- wurtzite AlN with 12.5% Ga and 12.5% Y on the cation sublattice, zero stress, one Al₃₆Ga₆Y₆N₄₈ special quasirandom structure (SQS): r²SCAN low-frequency dielectric constant for E ⊥ c, clamped cell 9.11, static k value along c at fixed strain 10.90
- wurtzite AlN with Si on 4.17% of the cation sites and C on 4.17% of the anion sites, zero stress, one Al₄₆Si₂C₂N₄₆ special quasirandom structure (SQS): r2SCAN+rVV10 low-frequency dielectric constant for E ⊥ c, clamped cell 7.92, static k value along c at fixed strain 9.39
- wurtzite GaN with Ge on 6.25% of the cation sites and compensating vacancies on 2.08% of the cation sites, stress-free, one quasi-random Ga44Ge3N48 cell: r²SCAN (remark: not checked against measurements) low-frequency dielectric constant for E ⊥ c, clamped cell 9.80, static k value along c at fixed strain 10.75
- wurtzite AlN with 12.5% B and 12.5% Y on the cation sublattice, zero stress, one Al₃₆B₆Y₆N₄₈ special quasirandom structure (SQS): r2SCAN+rVV10 low-frequency dielectric constant for E ⊥ c, clamped cell 9.88, static k value along c at fixed strain 11.23
- wurtzite AlN with 2.08% Li and 4.17% Si on the cation sublattice, zero stress, one Al₄₅Si₂LiN₄₈ special quasirandom structure (SQS): r2SCAN+rVV10 low-frequency dielectric constant for E ⊥ c, clamped cell 7.85, static k value along c at fixed strain 9.30
- wurtzite-structure AlN with 18.8% cation-site occupancy by hafnium and 6.25% charge-compensating metal-site vacancies, zero stress, one Al₃₆Hf₉N₄₈ special quasirandom structure (SQS): r²SCAN low-frequency dielectric constant for E ⊥ c, clamped cell 8.97, static k value along c at fixed strain 15.74
- wurtzite GaN with 16.7% Mg and 16.7% Ti on the cation sublattice, zero stress, one Ga₃₂Mg₈Ti₈N₄₈ special quasirandom structure (SQS): r2SCAN+rVV10 (remark: not checked against measurements) low-frequency dielectric constant for E ⊥ c, clamped cell 10.78, static k value along c at fixed strain 12.48
- wurtzite AlN alloyed with Sc at 29.2% of the cation sites, zero stress, one Al₃₄Sc₁₄N₄₈ special quasirandom structure (SQS): GGA-PBEsol low-frequency dielectric constant for E ⊥ c, clamped cell 9.79, static k value along c at fixed strain 13.17
- wurtzite AlN with 8.33% Zn and 8.33% Hf on the cation sublattice, (0001) film, 0% biaxial strain, one Al₄₀Zn₄Hf₄N₄₈ SQS: r²SCAN (remark: not checked against measurements) low-frequency dielectric constant for E ⊥ c, clamped cell 8.58, static k value along c at fixed strain 11.41
- wurtzite GaN alloyed with La at 25% of the cation sites, zero stress, one Ga₃₆La₁₂N₄₈ special quasirandom structure (SQS): r²SCAN (remark: not checked against measurements) low-frequency dielectric constant for E ⊥ c, clamped cell 14.74, static k value along c at fixed strain 17.23
- wurtzite AlN with B on 16.7% of the cation sites and Lu on 16.7% of the cation sites, stress-free, one quasi-random Al32B8Lu8N48 cell: GGA-PBEsol low-frequency dielectric constant for E ⊥ c, clamped cell 10.69, static k value along c at fixed strain 14.62
- wurtzite GaN with Ca on 8.33% of the cation sites and Zr on 8.33% of the cation sites, stress-free, one quasi-random Ga40Ca4Zr4N48 cell: LDA (remark: not checked against measurements) low-frequency dielectric constant for E ⊥ c, clamped cell 10.84, static k value along c at fixed strain 12.94
- wurtzite AlN with 16.7% Zn and 16.7% Ti on the cation sublattice, (0001) film, +2% biaxial strain, one Al₃₂Zn₈Ti₈N₄₈ SQS: r2SCAN+rVV10 (remark: not checked against measurements) low-frequency dielectric constant for E ⊥ c, clamped cell 10.32, static k value along c at fixed strain 13.41
- wurtzite Ga₀.₇₅Sc₀.₂₅N alloyed with La at 8.33% of the cation sites, zero stress, one Ga₃₂Sc₁₂La₄N₄₈ special quasirandom structure (SQS): r²SCAN (remark: not checked against measurements) low-frequency dielectric constant for E ⊥ c, clamped cell 12.03, static k value along c at fixed strain 15.20
- wurtzite Al0.75Sc0.25N with Lu on 12.5% of the cation sites, stress-free, one quasi-random Al30Sc12Lu6N48 cell: r²SCAN low-frequency dielectric constant for E ⊥ c, clamped cell 9.61, static k value along c at fixed strain 13.75
- wurtzite AlN with 16.7% Li and 16.7% Ta on the cation sublattice, zero stress, one Al₃₂Li₈Ta₈N₄₈ special quasirandom structure (SQS): HSE06 low-frequency dielectric constant for E ⊥ c, clamped cell 10.09, static k value along c at fixed strain 22.06